When K₄SiGeSb₄ [No. 23] (constrained to the K₄SiGeAs₄ lattice) is calculated with DFT-HSE06, the mean NN distance is 2.872 Å and the average Sb-site bond length (2 nearest neighbors) is 2.574 Å. When Au₄Cs₆BrCl [No. 139] is calculated with DFT-PBEsol, the V/N is 36.2 Å³ per atom. When Heusler InPd₂Mn is calculated with DFT-r2SCAN, the V/N is 16.2 Å³ per atom. When Mg₂SiO₄ [No. 164] (+1.5% (0001) biaxial strain) is calculated with DFT-r2SCAN, the perpendicular strain ε_⊥ along the (0001) normal is -0.539 %. When CrNb₂Ti [No. 123] (constrained to the TiV₂Cr lattice) is calculated with DFT-r2SCAN, the mean density of states in a window of roughly ±0.2 eV centred on E_F is 1.091 states/eV per atom and the average Fermi velocity is 4.471 10⁵ m/s. We ran DFT-HSE06 on Mg2SnPbS2Se2 [Cm] (+2% uniaxial strain along [001]) and found that its calculated direct band gap is 1.913 eV. We ran r²SCAN+D3(BJ) on TaMoS3Te [P3m1] (+2% biaxial strain in the (0001) plane, other dimensions held) and found that its lowest q = 0 optical phonon frequency ν_opt (minus sign if imaginary) is 23.14 cm^-1. When Sn5SSe3Te [R3m] (-1.5% uniaxial strain along [0001]) is calculated with SevenNet-l3i5 (machine-learned potential), the E(ε) − E(0) is 2.499 meV/atom and the uniaxial stress (tension positive) is 0.219 GPa. We ran rev-vdW-DF2 on Al₂In₄P₃Sb₃ [No. 156] (under uniaxial strain of -0.8% in the [11-20] direction) and found that its calculated band gap E_g is 0.00 eV. We ran DFT-PBEsol on ZnMgS₂ [No. 122] (under 4 GPa) and found that its V/N is 19.8 Å³ per atom. We ran DFT-PBEsol on Fe₇Co₂ [No. 162] (remark: doubtful: the cells may be in different spin or electronic states, so their differences needn't come from the stated change) and found that its lowest q = 0 optical phonon frequency ν_opt (minus sign if imaginary) is 152.1 cm^-1. We ran GAM on HgZnMgO₃ [No. 10] and found that its V/N is 12.9 Å³ per atom. When Ir2PtNi [I-4m2] (+0.75% biaxial strain in the (001) plane) is calculated with DFT-HSE06, the V/N is 13.5 Å³ per atom. We ran DFT-r2SCAN on Ta4Au [Fmmm] (-2% biaxial strain in the (010) plane) and found that its V/N is 17.5 Å³ per atom. We ran HSEsol+SOC on IrPdCuGa [F-43m] and found that its mean density of states in a window of roughly ±0.2 eV centred on E_F is 0.250 states/eV per atom and its average Fermi velocity is 7.338 10⁵ m/s. When stannite SnZnAg₂S₄ is calculated with DFT-r2SCAN, the calculated direct band gap is 0.670 eV. We ran DFT-HSE06 on GaAuTe₂ [No. 122] and found that its V/N is 30.0 Å³ per atom. When Zn₂Pt₃Sr [No. 191] is calculated with DFT-PBEsol, the formation energy per atom is -0.72 eV atom⁻¹. When In₂CuAgAu₂ [No. 5] is calculated with MACE-MPA-0 (machine-learned potential) (remark: without LO-TO splitting), the maximum zone-center phonon frequency (no LO-TO splitting) is 192 cm^-1. In experiments on MgSiN2 (Pna21), the density is 3.12 g/cm³ (X-ray density, X-ray powder diffraction). We ran DFT-r2SCAN on chalcopyrite MgSiN₂ and found that its theoretical density is 3.167 g/cm^3, its mean NN distance is 1.835 Å, its lattice parameter along the a axis is 4.588 Å, its c-axis length is 8.013 Å and its average Mg-site bond length (4 nearest neighbors) is 2.090 Å. We ran optB88-vdW on P-AlTi₃C (under uniaxial strain of +2.25% in the [110] direction) (remark: without LO-TO splitting) and found that its maximum zone-center phonon frequency (no LO-TO splitting) is 691 cm^-1. We ran DFT-PBEsol on Zr8Se3S [Imm2] and found that its V/N is 20.8 Å³ per atom. When Mg₂SeTe [No. 122] (under biaxial strain of +2.4% in the (001) plane, other dimensions fixed) is calculated with DFT-PBEsol, the lowest q = 0 optical phonon frequency ν_opt (minus sign if imaginary) is 64.96 cm^-1, the relative permittivity ε_r (electronic contribution, averaged over directions) is 5.282, the long-wavelength refractive index n_∞ averaged over polarisation directions is 2.298 and the birefringence (n_e − n_o) is -0.001. We ran WC on ZnMgO₂ [No. 141] (under biaxial strain of -2.25% in the (001) plane, other dimensions fixed) and found that its E(ε) − E(0) is 13.25 meV/atom and its ⟨σ_∥⟩ (tension positive) is -10.27 GPa.